First-principles data

CuInSn [R-3m] / r2SCAN+D3(BJ)-ATM / volume per atom: 21.1 Å³ per atom
orthorhombic MgSiAs$_{2}$ [Pna2$_{1}$, no. 33] / DFT-r2SCAN / static k value: 10.7
cubic ScAgCuSi [F-43m, no. 216] / DFT (LDA) (remark: without LO-TO splitting) / highest phonon wavenumber at q = 0 (without LO–TO splitting): 255 cm⁻¹
orthorhombic ordered SrRu$_{2}$GeAs$_{0.5}$P$_{0.5}$ [Amm2, no. 38], +1% (100) biaxial strain / HSEsol+SOC / volume per atom: 18.4 Å³ per atom